Computed values

Compound; Symmetry; System; Functional; Remark; Result
MnIr3; P63/mmc; -; SevenNet-0 (machine-learned potential); not the ground state; volume 13.9 Å³ per atom
CaMg5Sc4; #123; neutral magnesium vacancy (site 2 of 3), 40-atom host supercell; BEEF-vdW; -; density of states within about 0.4 eV of the Fermi energy 1.128 states/eV per atom
FeHgO; #12; -; HSE06; -; magnetic moment 1.26 μB per atom
Pb5Cd2Se2Te5; #8; phosphorus dopant on a tellurium site (site 2 of 5), 1 out of 15; MACE-MPA-0 (machine-learned potential); -; substitutional energy 1.21 eV